1. hexagonal TiMoSi (No. 189): PET-OMat-S (machine-learned potential) lowest Γ-point phonon frequency excluding acoustic modes (imaginary reported as negative) 97.42 cm^-1
2. Cu2Si (P-62m), neutral Si vacancy (site 2 of 2), 27-atom cell, Si-rich: r2SCAN+D4 ΔE$_{f}$ -0.28 eV
3. tetragonal Mn$_{2}$AgSnSe$_{4}$ (No. 121), neutral Mn vacancy defect, supercell size: 32 atoms, reference: pure elements: DFT-r2SCAN (remark: doubtful: it includes the strain energy of another functional's geometry) ΔE$_{f}$ 0.37 eV
4. monoclinic Li$_{2}$ScMnSe$_{4}$ (No. 10): DFT-HSE06 density of states within about 0.4 eV of the Fermi energy 0.183 states/eV per atom, near-E$_{F}$ spin polarization 93.97 %, largest single-site spin moment (m$_{max}$) 4.288 μB
5. orthorhombic ordered InTe$_{0.5}$S$_{0.5}$(110) slab (No. 31), slab thickness = 9.4 Å: DFT-PBEsol surface energy per unit area 0.25 J/m²
6. tetragonal TiAgZnIn(110) slab (No. 99), slab thickness = 8.4 Å: DFT-PBEsol surface energy per unit area 1.28 J/m²
7. monoclinic La$_{2}$Ru$_{2}$Ir$_{2}$AsP$_{3}$ (No. 5): DFT-r2SCAN average distance between As and its 4 nearest neighbours 2.461 angstrom, average distance between P and its 4 nearest neighbours 2.327 angstrom
8. rhombohedral Mg$_{5}$ZnSc$_{3}$As$_{6}$ (No. 146): DFT-PBEsol heat of formation -0.72 eV per atom
9. orthorhombic FeTi$_{2}$O$_{5}$ (No. 63): r2SCAN+rVV10 largest single-site spin moment (m$_{max}$) 3.541 μB
10. hexagonal BaPt$_{2}$In(11$\bar{2}$0) slab (No. 194), slab thickness = 11.6 Å: DFT-r2SCAN mean NN distance 2.816 angstrom, slab thickness between the outermost nuclei 10.12 angstrom, shortest interatomic contact 2.688 angstrom
11. monoclinic Ge$_{2}$N$_{2}$O (No. 8), Ge-site Rh, on 1 of 12 sublattice sites: DFT-r2SCAN substitution energy 4.67 eV
12. orthorhombic Hf$_{2}$CuSi$_{4}$(001) slab (No. 63), slab thickness = 7.3 Å: DFT-PBEsol work function φ 4.35 eV